When the reaction SiCl2N(C(CH3)(NCH(CH3)2))(CH(CH3)2)* → SiClN(C(CH3)(NCH(CH3)2))(CH(CH3)2)* + Cl* on Ni/Si-terminated NiSi(010) (axes b < a < c) is calculated with rev-vdW-DF2, the transition-state Si–Cl bond length for the bond being broken is 2.44 angstrom, the ν<sub>imag</sub> of the transition state (magnitude, slab frozen) is 90 cm-1, the net adsorbate charge at the transition state from Bader analysis is -1.54 e and the ZPE(TS) − ZPE(reactant state) is -0.03 eV.

We ran rev-vdW-DF2 on Cl transfer to the surface (SiHCl<sub>3</sub>* → SiHCl<sub>2</sub>* + Cl*) on the Si-terminated C54-TiSi<sub>2</sub>(111) slab with a preadsorbed Si adlayer of 8.8 atoms nm⁻² (1.36 nm² surface supercell) and found that its transition-state Si–Cl bond length for the bond being broken is 2.34 angstrom, its ν<sub>imag</sub> of the transition state (magnitude, slab frozen) is 159 cm-1, its net adsorbate charge at the transition state from Bader analysis is -0.26 e and its ZPE(TS) − ZPE(reactant state) is -0.04 eV.

We ran rev-vdW-DF2 on SiCl<sub>2</sub>F(ads) → SiClF(ads) + Cl(ads) on HfSi(210) (Si termination, b < c < a setting) and found that its transition-state Si–Cl bond length for the bond being broken is 2.98 angstrom, its ν<sub>imag</sub> of the transition state (magnitude, slab frozen) is 67 cm-1, its net adsorbate charge at the transition state from Bader analysis is -0.95 e and its ZPE(TS) − ZPE(reactant state) is -0.01 eV.

When the surface reaction SiCl<sub>4</sub>* → SiCl<sub>3</sub>* + Cl* over Si-terminated CoSi<sub>2</sub>(111) with a preadsorbed ethylcyclopentadienyl density of 3.4 per nm² (1.49 nm² surface supercell) is calculated with rev-vdW-DF2 (remark: the layer has a lower arrangement that the search missed; the barrier may be too low, as DFT didn't follow the whole path), the transition-state Si–Cl bond length for the bond being broken is 2.56 angstrom, the ν<sub>imag</sub> of the transition state (magnitude, slab frozen) is 154 cm-1, the net adsorbate charge at the transition state from Bader analysis is -0.63 e and the ZPE(TS) − ZPE(reactant state) is -0.05 eV.

When the reaction SiCl* → Cl* + Si* on Ni-terminated δ-Ni2Si(100) (axes b < a < c) precovered with 3.8 SiCl per nm² (1.05 nm² surface supercell) is calculated with rev-vdW-DF2, the transition-state Si–Cl bond length for the bond being broken is 2.46 angstrom, the ν<sub>imag</sub> of the transition state (magnitude, slab frozen) is 53 cm-1, the net adsorbate charge at the transition state from Bader analysis is 0.15 e and the ZPE(TS) − ZPE(reactant state) is -0.02 eV.

We ran rev-vdW-DF2 on the elementary step SiHCl<sub>3</sub>* → SiHCl<sub>2</sub>* + Cl* on the Si termination of TaSi<sub>2</sub>(10-12) at 6.5 nm⁻² I precoverage (1.53 nm² surface supercell) (remark: the surface itself rearranges; the layer rearranges into a higher form than its reference, and a lower one may exist; the search may have missed a lower arrangement of the layer) and found that its transition-state Si–Cl bond length for the bond being broken is 2.27 angstrom, its ν<sub>imag</sub> of the transition state (magnitude, slab frozen) is 51 cm-1, its net adsorbate charge at the transition state from Bader analysis is -0.36 e and its ZPE(TS) − ZPE(reactant state) is -0.03 eV.